HSE06 hybrid DFT gives a near-interfacial (V_O + 2 H) defect in the a-Al2O3/bixbyite In2O3(001) heterostructure (2.4 Å into the bixbyite In2O3 from interface 1) (remark: one site in one model; not checked against measurements) a binding energy (positive if bound) relative to 2 separate atoms of interstitial H 7.3 Å into the bixbyite In2O3 (Fermi level at the CBM of bixbyite In2O3) of 0.30 eV.